Calculated properties

## MnZn (Pm-3m), (110) slab, 4.2 Å film
DFT (PBEsol) results
remark: doubtful
near-E_F spin polarization: -64.69 %

## brookite titanium dioxide, (010) slab, 9.2 Å film
PET-OMAD-S (machine-learned potential) results
specific surface energy: 0.98 J/m²
expt.: TiO2 (brookite, Pbca): mean surface energy = 1 J/m² (calorimetry)